Calculated properties

Task: estimate the HSE06 on r2SCAN geometries result for an O atom (bonded to 3 In and 1 Zn at 2.13 to 2.17 Å) in amorphous In-Ga-Zn oxide (In:Ga:Zn = 3:2:1) (defect-free, quenched sample 3) (remark: such values missed their lab check; a learned potential made the glass).
Answer: ¹⁷O QCC (C_Q) -2.60 MHz

Q: What does HSE06 on r2SCAN geometries give for an O atom (bonded to 1 Ga and 3 Zn; 3.75 Å from the defect) at interstitial H (charge -1; as a hydroxyl; nearest metals Zn at 2.5 Å, Zn at 2.6 Å, Ga at 2.7 Å, Zn at 2.7 Å and Ga at 2.7 Å) in a-Ga-Zn-O (cation ratio Ga:Zn = 1:2) (remark: such values missed their lab check; a learned potential made the glass; metals trap two of the electrons, and in HSE06 such forms are almost never as stable as charge +1; includes a lasting rearrangement of the glass)?
A: The ¹⁷O QCC (C_Q) is 1.13 MHz.

Q: What does HSE06 on r2SCAN geometries give for an O atom (bonded to 3 In and 1 Zn; 2.77 Å from the defect) at interstitial H (charge -1; as H on metal; nearest metals Zn at 1.7 Å, Ga at 2.0 Å, Zn at 2.0 Å, Ga at 3.1 Å and Zn at 3.2 Å) in amorphous indium gallium zinc oxide with an atomic ratio of In:Ga:Zn = 2:1:2 (remark: such values missed their lab check; a learned potential made the glass; usually not the lowest form at this charge)?
A: The ¹⁷O QCC (C_Q) is -2.58 MHz.

Task: estimate the HSE06 on r2SCAN geometries result for an O atom (bonded to 3 Ga; 3.20 Å from the defect) at interstitial H (charge +1; as a hydroxyl; nearest metals Ga at 2.5 Å, Ga at 2.6 Å, Ga at 2.6 Å, Ga at 2.7 Å and Ga at 3.3 Å) in a-Ga-Zn-O (cation ratio Ga:Zn = 5:1) (remark: such values missed their lab check; a learned potential made the glass; includes a lasting rearrangement of the glass).
Answer: ¹⁷O QCC (C_Q) 6.44 MHz

Q: What does LAK on r2SCAN geometries give for an O atom (bonded to 3 Ga; 3.65 Å from the defect) (the lower in coupling of 2 such) at an O vacancy holding two H (charge +2; as one H on metal and a hydroxyl; the missing O was bonded to 2 Ga and 1 Zn; nearest metals Ga at 1.9 Å, Ga at 2.2 Å, Zn at 2.6 Å, Ga at 3.0 Å and Ga at 3.6 Å) in amorphous indium gallium zinc oxide with an atomic ratio of In:Ga:Zn = 1:4:1 (remark: such values missed their lab check; a learned potential made the glass)?
A: The ¹⁷O QCC (C_Q) is 5.55 MHz.

Task: estimate the r2SCAN result for an O atom (bonded to 2 In and 1 Ga; to 3 In without the defect; 3.13 Å from the defect) at an O vacancy holding two H (charge 0; as two H on metals; the missing O was bonded to 2 In and 1 Ga; nearest metals Ga at 1.9 Å, In at 2.0 Å, In at 2.1 Å, In at 3.4 Å and In at 3.8 Å) in a-In-Ga-O (cation ratio In:Ga = 2:1) (remark: such values missed their lab check; a learned potential made the glass; the structure isn't a minimum in HSE06; includes a lasting rearrangement of the glass).
Answer: ¹⁷O QCC (C_Q) 4.04 MHz and η_Q 0.44

Task: estimate the r2SCAN result for an O atom (bonded to 3 Ga; 3.43 Å from the defect) at an O vacancy holding one H (charge -1; as H on metal; the missing O was bonded to 3 Ga; nearest metals Ga at 1.5 Å, Ga at 1.8 Å, Ga at 2.2 Å, Ga at 3.3 Å and Ga at 3.4 Å) in amorphous Ga2O3 (remark: such values missed their lab check; a learned potential made the glass; metals trap two of the electrons).
Answer: ¹⁷O QCC (C_Q) 5.41 MHz and η_Q 0.42

Q: What does HSE06 on r2SCAN geometries give for an O atom (bonded to 2 In and 2 Zn; 3.69 Å from the defect) at interstitial H (charge -1; as a hydroxyl; nearest metals Zn at 2.1 Å, Zn at 2.3 Å, Zn at 2.4 Å, In at 2.5 Å and In at 2.7 Å) in amorphous indium gallium zinc oxide with an atomic ratio of In:Ga:Zn = 2:1:3 (remark: such values missed their lab check; a learned potential made the glass; the structure isn't a minimum in HSE06; metals trap two of the electrons, and in HSE06 such forms are almost never as stable as charge +1; includes a lasting rearrangement of the glass)?
A: The ¹⁷O QCC (C_Q) is 3.80 MHz.

Task: estimate the r2SCAN result for an O atom (bonded to 2 In and 1 Zn at 1.92 to 2.11 Å) in amorphous In-Zn oxide (In:Zn = 1:1) (defect-free, quenched sample 5) (remark: such values missed their lab check; a learned potential made the glass).
Answer: ¹⁷O QCC (C_Q) 3.29 MHz and η_Q 0.42

Task: estimate the r2SCAN result for an O atom (of a hydroxyl; neighbours Ga at 1.87 Å (which has 4 O), Zn at 2.16 Å (5 O); H at 0.971 Å; 0.97 Å from the defect) at interstitial H (charge -1; as a hydroxyl; nearest metals Ga at 2.3 Å, Zn at 2.6 Å, Zn at 2.7 Å, Ga at 2.7 Å and Ga at 3.4 Å) in a-Ga-Zn-O (cation ratio Ga:Zn = 1:5) (remark: such values missed their lab check; a learned potential made the glass; metals trap two of the electrons, and in HSE06 such forms are almost never as stable as charge +1).
Answer: ¹⁷O QCC (C_Q) -6.64 MHz and η_Q 0.50

Q: What does HSE06 on r2SCAN geometries give for an O atom (bonded to 2 In, 1 Ga and 1 Zn; 2.70 Å from the defect) at an O vacancy holding one H (charge -1; as H on metal; the missing O was bonded to 3 In and 1 Zn; nearest metals In at 2.1 Å, Zn at 2.3 Å, In at 2.4 Å, In at 2.4 Å and In at 3.1 Å) in amorphous In-Ga-Zn oxide (In:Ga:Zn = 1:3:6) (remark: such values missed their lab check; a learned potential made the glass; it may ionize in a larger cell; metals trap two of the electrons, and in HSE06 such forms are almost never as stable as charge +1)?
A: The ¹⁷O QCC (C_Q) is 2.71 MHz.

Task: estimate the HSE06 on r2SCAN geometries result for an O atom (bonded to 2 In, 1 Ga and 1 Zn; 2.37 Å from the defect) at interstitial H (charge +1; as a hydroxyl; nearest metals In at 2.6 Å, In at 2.7 Å, In at 2.7 Å, Zn at 2.9 Å and Ga at 2.9 Å) in amorphous indium gallium zinc oxide with an atomic ratio of In:Ga:Zn = 5:1:6 (remark: such values missed their lab check; a learned potential made the glass; includes a lasting rearrangement of the glass).
Answer: ¹⁷O QCC (C_Q) 4.00 MHz

Q: What does r2SCAN give for an O atom (bonded to 1 In and 2 Ga; 3.61 Å from the defect) at interstitial H (charge +1; as a hydroxyl; nearest metals Ga at 2.3 Å, Zn at 2.4 Å, Zn at 2.5 Å, Zn at 2.7 Å and Ga at 2.9 Å) in amorphous In-Ga-Zn oxide (In:Ga:Zn = 1:3:2) (remark: such values missed their lab check; a learned potential made the glass; includes a lasting rearrangement of the glass)?
A: The ¹⁷O QCC (C_Q) is 4.99 MHz and the η_Q is 0.53.

Q: What does r2SCAN give for an O atom (bonded to 3 In and 1 Ga; 3.72 Å from the defect) at interstitial H (charge -1; as a hydroxyl; nearest metals Ga at 2.3 Å, Ga at 2.6 Å, In at 2.6 Å, In at 2.9 Å and Ga at 3.1 Å) in a-In-Ga-O (cation ratio In:Ga = 1:1) (remark: such values missed their lab check; a learned potential made the glass; metals trap two of the electrons, and in HSE06 such forms are almost never as stable as charge +1; includes a lasting rearrangement of the glass)?
A: The ¹⁷O QCC (C_Q) is 2.15 MHz and the η_Q is 0.79.

Task: estimate the r2SCAN result for an O atom (bonded to 1 In and 3 Zn; 3.23 Å from the defect) at an O vacancy (charge 0; the missing O was bonded to 4 Zn; nearest metals Zn at 1.6 Å, Zn at 1.8 Å, Zn at 1.8 Å, Zn at 2.2 Å and Zn at 2.7 Å) in a-In-Zn-O (cation ratio In:Zn = 1:5) (remark: such values missed their lab check; a learned potential made the glass; it may ionize in a larger cell; the sign means little, as η is near 1).
Answer: ¹⁷O QCC (C_Q) -2.54 MHz and η_Q 0.95

Q: What does HSE06 on r2SCAN geometries give for an O atom (bonded to 4 In and 1 Zn; to 3 In and 1 Zn without the defect; 2.93 Å from the defect) at interstitial H (charge -1; as H on metal; nearest metals In at 1.8 Å, In at 1.9 Å, In at 3.0 Å, In at 3.4 Å and Zn at 3.7 Å) in a-In-Zn-O (cation ratio In:Zn = 2:1) (remark: such values missed their lab check; a learned potential made the glass; usually not the lowest form at this charge; includes a lasting rearrangement of the glass)?
A: The ¹⁷O QCC (C_Q) is 2.82 MHz.

Q: What does r2SCAN give for an O atom (bonded to 3 In and 1 Zn; 3.36 Å from the defect) at interstitial H (charge +1; as a hydroxyl; nearest metals In at 2.5 Å, In at 2.6 Å, In at 2.7 Å, In at 2.8 Å and Zn at 2.9 Å) in a-In-Zn-O (cation ratio In:Zn = 5:1) (remark: such values missed their lab check; a learned potential made the glass)?
A: The ¹⁷O QCC (C_Q) is 3.86 MHz and the η_Q is 0.43.

Q: What does HSE06 on r2SCAN geometries give for an O atom (bonded to 3 In; 3.57 Å from the defect) at an O vacancy (charge +2; the missing O was bonded to 3 In and 1 Zn; nearest metals In at 2.2 Å, Zn at 2.2 Å, In at 2.5 Å, In at 2.5 Å and Zn at 3.2 Å) in a-In-Zn-O (cation ratio In:Zn = 1:2) (remark: such values missed their lab check; a learned potential made the glass; includes a lasting rearrangement of the glass)?
A: The ¹⁷O QCC (C_Q) is 5.20 MHz.

Task: estimate the r2SCAN result for an O atom (bonded to 2 In, 1 Ga and 1 Zn at 1.87 to 2.30 Å) in amorphous In-Ga-Zn oxide (In:Ga:Zn = 2:3:1) (defect-free, quenched sample 5) (remark: such values missed their lab check; a learned potential made the glass).
Answer: ¹⁷O QCC (C_Q) -2.11 MHz and η_Q 0.59

Q: What does r2SCAN give for an O atom (bonded to 2 Ga and 2 Zn at 1.89 to 2.25 Å) in a-Ga-Zn-O (cation ratio Ga:Zn = 2:1) (defect-free, melt-quenched sample 6) (remark: such values missed their lab check; a learned potential made the glass)?
A: The ¹⁷O QCC (C_Q) is 2.76 MHz and the η_Q is 0.80.

Task: estimate the HSE06 on r2SCAN geometries result for an O atom (bonded to 1 In and 3 Zn at 1.96 to 2.37 Å) in a-In-Zn-O (cation ratio In:Zn = 1:3) (defect-free, melt-quenched sample 6) (remark: such values missed their lab check; a learned potential made the glass).
Answer: ¹⁷O QCC (C_Q) -1.89 MHz

Q: What does r2SCAN give for an O atom (bonded to 3 In and 1 Ga at 1.87 to 2.17 Å) in a-In-Ga-O (cation ratio In:Ga = 3:1) (defect-free, melt-quenched sample 5) (remark: such values missed their lab check; a learned potential made the glass)?
A: The ¹⁷O QCC (C_Q) is 1.93 MHz and the η_Q is 0.64.

Q: What does r2SCAN give for an O atom (bonded to 1 In and 2 Ga at 1.83 to 2.13 Å) in amorphous InGaZnO4 quenched at 3 K/ps (defect-free, melt-quenched sample 6) (remark: such values missed their lab check; a learned potential made the glass)?
A: The ¹⁷O QCC (C_Q) is 4.79 MHz and the η_Q is 0.83.

Q: What does r2SCAN give for an O atom (bonded to 3 Ga; 3.56 Å from the defect) at interstitial H (charge -1; as H on metal; nearest metals In at 1.9 Å, In at 2.0 Å, Ga at 3.2 Å, Ga at 3.2 Å and In at 3.5 Å) in a-In-Ga-O (cation ratio In:Ga = 1:2) (remark: such values missed their lab check; a learned potential made the glass; usually not the lowest form at this charge; includes a lasting rearrangement of the glass)?
A: The ¹⁷O QCC (C_Q) is 4.95 MHz and the η_Q is 0.89.

Q: What does HSE06 on r2SCAN geometries give for an O atom (bonded to 1 In, 2 Ga and 1 Zn at 1.92 to 2.15 Å) in amorphous indium gallium zinc oxide with an atomic ratio of In:Ga:Zn = 1:2:1 (defect-free, melt-quenched sample 8) (remark: such values missed their lab check; a learned potential made the glass; the sign means little, as η is near 1)?
A: The ¹⁷O QCC (C_Q) is 1.62 MHz.

Task: estimate the HSE06 on r2SCAN geometries result for an O atom (bonded to 2 In and 2 Zn; 3.02 Å from the defect) at an O vacancy with one H 3.7 Å away (charge -1; as H on metal; the missing O was bonded to 2 Ga and 1 Zn; the metals nearest to the vacant site are Zn at 1.4 Å, In at 1.9 Å, Zn at 2.3 Å, Ga at 3.0 Å and Zn at 3.3 Å) in amorphous indium gallium zinc oxide with an atomic ratio of In:Ga:Zn = 1:1:2 (remark: such values missed their lab check; a learned potential made the glass; metals trap two of the electrons, and in HSE06 such forms are almost never as stable as charge +1).
Answer: ¹⁷O QCC (C_Q) -2.83 MHz

Q: What does LAK on r2SCAN geometries give for an O atom (bonded to 1 In and 2 Ga; 2.75 Å from the defect) at interstitial H (charge +1; as a hydroxyl; nearest metals Ga at 2.2 Å, Ga at 2.5 Å, In at 2.6 Å, Ga at 2.8 Å and Ga at 3.0 Å) in a-In-Ga-O (cation ratio In:Ga = 1:5) (remark: such values missed their lab check; a learned potential made the glass)?
A: The ¹⁷O QCC (C_Q) is -1.51 MHz.